Computed values

formula, symmetry, system, method, remark, result
ZnTe, F-43m, "C on Zn's site, neutral, 1e20 defects/cm³", PBEsol (partly with r2SCAN force constants) + T-matrix and Boltzmann transport, "the same calculation in r2SCAN missed its lab check; from a small supercell, whose images affect the defect strongly", average mass-only phonon-defect scattering rate at 0.5 THz 0.017 ns⁻¹; average mass-only phonon-defect scattering rate at 1 THz 0.41 ns⁻¹; average mass-only phonon-defect scattering rate at 1.5 THz 5.1 ns⁻¹; average mass-only phonon-defect scattering rate at 2 THz 17 ns⁻¹
gaseous Cu(OtBu), -, name: (tert-butoxo)copper, G0W0@ωB97X-D3(BJ)//ωB97X-D3(BJ), not checked against measurements, "BE of occupied level 13 (levels counted from the highest, degeneracies grouped) 21.9 eV; BE of occupied level 14 (levels counted from the highest, degeneracies grouped) 24.0 eV; BE of occupied level 15 (levels counted from the highest, degeneracies grouped) 28.8 eV"
formation of MoH(CH2CHCHCH2)2(NH2) from Mo(CH2CHCHCH2)2 and NH3 by gas-phase oxidative addition, -, -, ωB97X-D3(BJ), -, entropy of activation along the spin-triplet route from free reactants at 298 K (1 bar standard state) -150.8 J/(mol K); ΔZPE‡ relative to separated reactants (triplet path) -4.6 kJ mol⁻¹
transition state of the gas-phase silylation Pt(CH3)2(cod) + SiH2Cl2 → Pt(SiHCl2)(CH3)(cod) + CH4, -, "singlet path, step 1 of 2; cod: 1,5-cyclooctadiene", ωB97X-D3(BJ), -, length of the Pt–C bond that is cleaved in the reaction 2.08 Å; Mayer bond order of the reaction's scissile Pt–C bond 0.96; length of the H–Si bond that is cleaved in the reaction 1.56 Å; Mayer bond order of the reaction's scissile H–Si bond 0.73; r_Pt–Si (bond formed during the reaction) 2.61 Å; Pt-Si Mayer bond order (bond formed by the reaction) 0.36
amorphous In-Ga-Zn-O (In:Ga:Zn = 1:4:1), -, "In atom (bonded to 5 O; 2.76 Å from the defect) at interstitial H (charge -1; as a hydroxyl; nearest metals In at 2.4 Å, Ga at 2.5 Å, Ga at 2.7 Å, In at 2.8 Å and In at 2.8 Å)", HSE06 on r2SCAN geometries, "such values missed their lab check, which had only other elements; a learned potential made the glass; metals trap two of the electrons, and in HSE06 such forms are almost never as stable as charge +1; includes a lasting rearrangement of the glass", ¹¹⁵In NMR quadrupolar coupling parameter C_Q -190 MHz
added Rh atom in a-La2Si2O7, -, "charge state -1, averaged over the lowest-energy site in each cell", r2SCAN, a learned potential made the glass, net atomic charge of Rh from Bader analysis -0.34 e; net spin moment 0.0 Bohr magnetons
the reaction HCl* → Cl* + H* on Ni-terminated δ-Ni2Si(100) (axes b < a < c) precovered with 2.9 PF3 per nm², -, 1.05 nm² cell, rev-vdW-DF2, not checked against measurements, reaction energy with each species adsorbed separately -1.01 eV
α-cristobalite SiO2(101) with a single-silanol density of 4.9 nm⁻², -, "reaction O-BEt2* + NH3 → O-BEt(NH2)* + C2H6 (co-reactant's ligand exchange; following O-H* + BEt3 → O-BEt2* + C2H6; the grafted B is bonded to one O of the surface), lateral cell size 1.63 nm²", r2SCAN+rVV10, -, saddle-point distance R(B···N) of the bond formed in the reaction 1.59 Å; saddle-point distance R(H···O) of the bond formed in the reaction 1.65 Å; saddle-point distance R(H···C) of the bond formed in the reaction 1.25 Å; saddle-point distance R(N···H) of the bond broken in the reaction 1.05 Å; saddle-point distance R(O···H) of the bond broken in the reaction 1.43 Å; saddle-point distance R(B···C) of the bond broken in the reaction 1.88 Å